{"compound": "Au₄Cu(100) surface", "space_group": "I4/m, #87", "system": "9.6 Å thin film", "method": "HSE06", "electronic DOS in a window of about ±0.2 eV centered on the Fermi energy [states/eV per atom]": 0.233}
{"compound": "Ag₇Au₂", "space_group": "P-31m, #162", "method": "r²SCAN", "cell volume per atom [Å³/atom]": 17.3}
{"compound": "ordered Sr₀.₇₅Ca₀.₂₅Al₂", "space_group": "P3m1, #156", "system": "neutral N at an interstitial site (Nᵢ), pure-element reservoirs, 36-atom supercell", "method": "HSE06", "remark": "doubtful: it includes the strain energy of another functional's geometry", "energy of formation [eV]": -0.67}
{"compound": "BaO₈Tl₂W₂", "space_group": "R-3m, #166", "method": "SevenNet-0 (machine-learned potential)", "cell volume per atom [Å³/atom]": 19.8}